Cu in Fm3̄m, #225, Cl substituting for Cu at an extrinsic stacking fault (ESF) on (111)
functional: DFT-r2SCAN
Bader charge of Cl at the site nearest the fault plane: -0.60 e
shortest interatomic distance from Cl at the site adjacent to the fault plane (closest site): 2.599 Å
net atomic charge of Cl from Bader analysis, far from the fault: -0.60 e
Cl nearest-neighbour distance far from the fault plane: 2.6 Å
ΔV_rel at a site remote from the fault plane: 8.6 Å^3

WF₆/C54-TiSi₂(001) adsorption system with a bare substrate, non-dissociative adsorption, θ = 0.64 nm⁻²
functional: r2SCAN+rVV10
remark: the thin slab distorts; the surface is metastable, as it has a lower form; at best metastable, as a reacted form is lower in r2SCAN+rVV10
Bader charge on the adsorbate (net, positive for electron loss): -1.86 e
work function shift upon adsorption: 1.34 eV